Computed values

an intermediate of the gas-phase reaction Hf(CH3)2Cp2 + HOSiH2OSiH2OH → Hf(OSiH2OSiH2OH)(CH3)2Cp + CpH (singlet, whose only reacting bonds are the old H-O and the new H-C; path: direct proton transfer from the second OH; second reactant: a molecular model of a pair of neighbouring silanols; surface modeled: silica) was studied in PBE0-D3(BJ)//ωB97X-D3(BJ) (remark: not checked against measurements), where its enthalpy change from the free reactants at 298 K equals -36.4 kJ/mol. Within PW6B95-D3(BJ)//ωB97X-D3(BJ), the reactant-side complex (gas-phase oxidative addition, RhCl(CO) + SiHCl$_3$ → RhH(SiCl$_3$)Cl(CO)) (total spin 1) (remark: not checked against measurements) is found to have an enthalpy change from the free reactants at 298 K of -43.0 kJ/mol. the product complex of the gas-phase reaction Ru(dmpd)2 + Si(NH2)4 → Ru(dmpd)(NH2) + Si(NH2)3(CH(C(CH2)(CH3))2) (singlet; second reactant: a molecular model of an amino group; surface modeled: silicon nitride; dmpd: 2,4-dimethylpentadienyl) was studied in r²SCAN-D4//ωB97X-D3(BJ) (remark: not checked against measurements), where its enthalpy change from the free reactants at 298 K equals 144.5 kJ/mol. the reactant complex of the gas-phase ligand exchange Rh(hfac)(CO)2 + BH3 → RhH(CO)2 + BH2OC(CF3)(CHC(CF3)(O)) (singlet; hfac: hexafluoroacetylacetonate) was studied in r²SCAN-D4//ωB97X-D3(BJ) (remark: not checked against measurements), where its enthalpy change from the free reactants at 298 K equals -49.7 kJ/mol. an intermediate of the gas-phase ligand exchange Ir(Me-amd)(CO)2 + SiH3N(CH3)2 → Ir(N(CH3)2)(CO)2 + SiH3N(C(CH3)(NCH3))(CH3) (singlet, with both the old and the new bonds; Me-amd: N,N'-dimethylacetamidinate) was studied in r²SCAN-D4//ωB97X-D3(BJ) (remark: not checked against measurements), where its enthalpy change from the free reactants at 298 K equals -9.5 kJ/mol. the complex of GaH$_2$(C$_2$H$_5$) with BH$_2$CH$_2$CH$_3$ formed when GaH(C$_2$H$_5$)$_2$ and BH$_3$ exchange ligands in the gas phase (spin multiplicity 1) was studied in PBE0-D3(BJ)//ωB97X-D3(BJ) (remark: not checked against measurements), where its enthalpy change from the free reactants at 298 K equals -165.0 kJ/mol. the complex of AlClF$_2$ with SnCl$_3$F formed when AlF$_3$ and SnCl$_4$ exchange ligands in the gas phase (spin multiplicity 1) was studied in PW6B95-D3(BJ)//ωB97X-D3(BJ) (remark: not checked against measurements), where its enthalpy change from the free reactants at 298 K equals -69.1 kJ/mol. Within r²SCAN-D4//ωB97X-D3(BJ), the reactant complex (RC) of the protolysis MoO$_2$(NH$_2$)Cl(g) + NH$_3$(g) → MoO$_2$(NH$_2$)$_2$(g) + HCl(g) (spin multiplicity 1) (remark: not checked against measurements) is found to have an enthalpy change from the free reactants at 298 K of -56.5 kJ/mol. the reactant complex of the gas-phase protolysis Pt(CH3)(cod)(OH) + H2O → Pt(cod)(OH)2 + CH4 (singlet; cod: 1,5-cyclooctadiene) was studied in r²SCAN-D4//ωB97X-D3(BJ) (remark: not checked against measurements), where its enthalpy change from the free reactants at 298 K equals -37.7 kJ/mol. the GaF$_3$···GeH$_3$ pre-reaction complex for gas-phase abstraction leading to GaF$_2$ + GeH$_3$F (total electron spin 1/2) was studied in PW6B95-D3(BJ)//ωB97X-D3(BJ) (remark: not checked against measurements), where its enthalpy change from the free reactants at 298 K equals -49.2 kJ/mol. the reactant complex of the gas-phase abstraction Ru(C2H5)Cp(CO)2 + O → Ru(C2H4)Cp(CO)2 + OH (total spin 1) was studied in r²SCAN-D4//ωB97X-D3(BJ) (remark: not checked against measurements), where its enthalpy change from the free reactants at 298 K equals -56.9 kJ/mol. Within PW6B95-D3(BJ)//ωB97X-D3(BJ), the reactant-side complex (gas-phase oxidative addition, NiCl$_2$ + CH$_3$CH$_2$I → Ni(C$_2$H$_5$)Cl$_2$I) (total spin 1) (remark: not checked against measurements) is found to have an enthalpy change from the free reactants at 298 K of -70.1 kJ/mol. the reactant-side complex on the gas-phase abstraction pathway from Zn(C$_2$H$_5$)$_2$ + Cl to Zn(CH$_3$CH)(C$_2$H$_5$) + HCl (total electron spin 1/2) was studied in PBE0-D3(BJ)//ωB97X-D3(BJ) (remark: not checked against measurements), where its enthalpy change from the free reactants at 298 K equals -214.6 kJ/mol. the reactant complex of the gas-phase protolysis Ir(acac)(cod) + (CH3)2NNH2 → Ir(CH3N(CH3)NH)(cod) + Hacac (singlet; Hacac: acetylacetone (enol), acac: acetylacetonate, cod: 1,5-cyclooctadiene) was studied in PBE0-D3(BJ)//ωB97X-D3(BJ) (remark: not checked against measurements), where its enthalpy change from the free reactants at 298 K equals -17.3 kJ/mol. the gas-phase NbHCl$_4$···AlH$_3$ adduct formed prior to ligand exchange to NbH$_2$Cl$_3$ and AlH$_2$Cl (spin multiplicity 1) was studied in r²SCAN-D4//ωB97X-D3(BJ) (remark: not checked against measurements), where its enthalpy change from the free reactants at 298 K equals -113.0 kJ/mol. Within PBE0-D3(BJ)//ωB97X-D3(BJ), the reactant complex (RC) of the protolysis Ti(OH)$_3$I(g) + H$_2$O(g) → Ti(OH)$_4$(g) + HI(g) (spin multiplicity 1) (remark: not checked against measurements) is found to have an enthalpy change from the free reactants at 298 K of -36.3 kJ/mol. Within r²SCAN-D4//ωB97X-D3(BJ) (ωB97X-V for some structures), the reactant complex of the gas-phase oxygen transfer MoCp(CO)(NO) + N2O → MoOCp(CO)(NO) + N2 (spin multiplicity 1) (remark: not checked against measurements) is found to have an enthalpy change from the free reactants at 298 K of -118.9 kJ/mol. Within PW6B95-D3(BJ)//ωB97X-D3(BJ), the product complex of the gas-phase ligand exchange ZrCl4 + Ga(CH3)3 → Zr(CH3)Cl3 + Ga(CH3)2Cl (singlet) (remark: not checked against measurements) is found to have an enthalpy change from the free reactants at 298 K of -46.9 kJ/mol. Within r²SCAN-D4//ωB97X-D3(BJ), the product complex of the gas-phase abstraction TaI5 + GeH3 → TaI4 + GeH3I (doublet) (remark: not checked against measurements; strong spin-orbit coupling is left out) is found to have an enthalpy change from the free reactants at 298 K of -99.4 kJ/mol. the reactant complex of the gas-phase abstraction Cu(P(CH3)3)(acac) + OH → Cu(P(CH2)(CH3)2)(acac) + H2O (doublet; acac: acetylacetonate) was studied in PBE0-D3(BJ)//ωB97X-D3(BJ) (remark: not checked against measurements), where its enthalpy change from the free reactants at 298 K equals -193.6 kJ/mol. the product complex for the gas-phase abstraction reaction TiF$_4$ + GeH$_3$ → TiF$_3$ + GeH$_3$F (total electron spin 1/2) was studied in r²SCAN-D4//ωB97X-D3(BJ) (remark: not checked against measurements), where its enthalpy change from the free reactants at 298 K equals 0.0 kJ/mol. Within PW6B95-D3(BJ)//ωB97X-D3(BJ), the reactant complex of the gas-phase addition WO2Cl2 + SiCl(CH3)3 → WO(Si(CH3)3(O))Cl3 (spin multiplicity 1) (remark: not checked against measurements) is found to have an enthalpy change from the free reactants at 298 K of -23.6 kJ/mol. Within r²SCAN-D4//ωB97X-D3(BJ), the reactant-side complex on the gas-phase abstraction pathway from Zn(CH$_3$)$_2$ + Cl to Zn(CH$_2$)(CH$_3$) + HCl (total electron spin 1/2) (remark: not checked against measurements) is found to have an enthalpy change from the free reactants at 298 K of -189.6 kJ/mol. Within r²SCAN-D4//ωB97X-D3(BJ), the complex of Ti(CH$_3$)$_3$I with Al(CH$_3$)$_2$I formed when Ti(CH$_3$)$_2$I$_2$ and Al(CH$_3$)$_3$ exchange ligands in the gas phase (spin multiplicity 1) (remark: not checked against measurements) is found to have an enthalpy change from the free reactants at 298 K of -26.4 kJ/mol.